DFT results

Calculations on KPbAs [Pnma] with r²SCAN+rVV10 yield a shear modulus of 8 GPa and a tensile modulus of 21 GPa.
With r2SCAN meta-GGA, we obtain for ordered In0.125Ga0.875N [Cm] a shear modulus of 102 GPa and a tensile modulus of 260 GPa.
Calculations on TaNi2Te2 [Pnma] with r2SCAN meta-GGA yield a shear modulus of 19 GPa and a tensile modulus of 48 GPa.
With r²SCAN+U, we obtain for Cu4Co3AlO8 [R-3m] a shear modulus of 76 GPa and a tensile modulus of 203 GPa.
Calculations on Ti11N20 [P4/mmm] with r2SCAN meta-GGA yield a shear modulus of 91 GPa and a tensile modulus of 232 GPa.
Calculations on ordered SnTe0.75Se0.25 [Pm] with r²SCAN+rVV10 yield a shear modulus of 17 GPa and a tensile modulus of 42 GPa.
Calculations on NiRhIn2 [Fm-3m] with DFT (PBEsol) yield a shear modulus of 30 GPa and a tensile modulus of 84 GPa.
With r2SCAN meta-GGA, we obtain for Rb2W3O9(SeO3) [P63] a shear modulus of 26 GPa and a tensile modulus of 66 GPa.